| crystal | space group | system | theory | remark | result |
|---|---|---|---|---|---|
| Mo2SSe3 | - | ultrathin sheet, isotropic in-plane strain of +2.25% | DFT (r2SCAN) | without LO-TO splitting | highest zone-center phonon 402 cm⁻¹ |
| Ta3SbSe10 | P4mm, no. 99 | - | DFT-PBEsol | - | formation energy -0.06 eV per atom |
| YSc2In2N5 | Imm2 | +2% biaxial strain in the (001) plane | optB88-vdW | - | electron effective mass 0.29 electron masses |
| Sc2GaAlO6 | P-6m2, no. 187 | - | DFT-PBEsol | without LO-TO splitting | highest zone-center phonon 740 cm⁻¹ |
| SnPb2S3 | I4/mmm, no. 139 | uniaxial strain ∥ [001]: -1.5% | DFT-PBE | doubtful: the gap is so narrow that the bands may be crossed or inverted | theoretical smallest direct gap 0.022 eV |
| BaTiO2S | P4/mmm | at 7.5 GPa | DFT-PBEsol | - | volume 15.0 Å³ per atom |
| KOs2S6 | Fd-3m, no. 227 | - | DFT (r2SCAN) | - | lattice constant a 11.96 Å; density 4.754 g/cm³; mean distance to the nearest neighbour 2.459 Å; shortest distance from K to its first shell of neighbours 3.508 Å; longest distance from K to its first shell of neighbours 3.508 Å |
| AgCuIn4 | I422, no. 97 | - | PET-OMat-S (machine-learned potential) | - | volume 21.9 Å³ per atom |